Simulation summary

Q: What does r2SCAN give for Sc2HfC2Br (space group P63/mmc, no. 194)?
A: The cell volume per atom is 15.3 Å^3/atom.

Task: estimate the SCAN result for SnMoO4 (tin molybdenum oxide) (space group I41md, no. 109).
Answer: formation energy per atom -1.91 eV/atom

Task: estimate the r2SCAN+rVV10 result for BaZn3O4 (barium zinc oxide) (space group P21/m, no. 11).
Answer: formation energy per atom -1.91 eV/atom

Q: What does r2SCAN give for CsGaPo2 (space group C2/c, no. 15)?
A: The crystal density is 5.93 g/cm3, the energy relative to competing phases is -48 meV per atom and the cohesive energy Ec is 2.68 eV/atom.

Task: estimate the r2SCAN result for the Ru-Au-Al compound RuAu2Al2 (space group I4/mmm, no. 139).
Answer: crystal density 12.15 g/cm3, energy relative to competing phases -41 meV per atom, cohesive energy Ec 4.63 eV/atom and DOS at the Fermi level 0.17 per eV per atom

Task: estimate the r2SCAN+rVV10 result for a (201)-oriented surface of La2InGe2 (lanthanum indium germanide) (space group P4/mbm, no. 127).
Answer: E_surf 1.02 J m⁻²

Task: estimate the r2SCAN+U result for a (10-14)-oriented surface of NiAl2GeO6 (space group R3, no. 146) (remark: may be polar).
Answer: E_surf 1.68 J m⁻²

Task: estimate the r2SCAN+U result for a neutral O vacancy defect in La2NiHfO6 (lanthanum nickel hafnium oxide) (space group P21/c, no. 14) (O-rich).
Answer: ΔEf 6.44 eV